compound	symmetry	method	result
WO3	P212121	r2SCAN meta-GGA	electrons per atom (filled shells, W 5d) 3.0; band centre from the valence band top (filled shells, W 5d) -4.31 eV; electrons per atom (filled shells, O 2p) 4.8; band centre from the valence band top (filled shells, O 2p) -2.66 eV
Mg2AuGa	No. 11	r2SCAN meta-GGA	unscreened plasma energy of free electrons 6.49 eV; least unscreened plasma energy over polarisations 5.15 eV; lowest plasmon 12.99 eV; plasmonic quality −ε1/ε2 at 633 nm 0.45; sunlight absorbed by an opaque piece 28 %; daylight through a 10 nm film 22 %
SmInSnBr6	P312	r2SCAN+rVV10	volume 36.7 Å³/atom
RbInAs2O7	No. 2	r2SCAN shifted to the HSE06 gap	refractive index at 589 nm (at 48° from c) 1.70; refractive index at 589 nm (at 26° from a) 1.70; refractive index at 589 nm (at 44° from c) 1.71